Simulation summary

formula	case	theory	remark	smallest-magnitude principal value of the ¹¹⁹Sn hyperfine tensor [MHz]	intermediate-magnitude principal value of the ¹¹⁹Sn hyperfine tensor [MHz]	A(¹¹⁹Sn) principal value (largest in magnitude) [MHz]
rutile tin dioxide	bismuth replacing tin, charge 0, spin 1/2, about D2h symmetry, nucleus: Sn with 6 O at 2.04 to 2.07 Å, 3.76 Å from the atom with the most spin, mean of 4 alike	HSE06	the isotropic part lacks core polarization	-114	-116	-123